r²SCAN run on chalcopyrite CuGaSe2 (110) (space group I-42d, No. 122), CuGaSe2-terminated, with CuGaSe2 beneath finished: Cu surface-atom displacement along the outward normal, referenced to the slab center = -0.55 Å, Ga surface-atom displacement along the outward normal, referenced to the slab center = -0.58 Å
r²SCAN+rVV10 run on Cd2Sn2Sb3As (100) (space group C2, No. 5), terminated by half a plane of Sb, with CdSn beneath finished: Sb surface-atom displacement along the outward normal, referenced to the slab center = 0.11 Å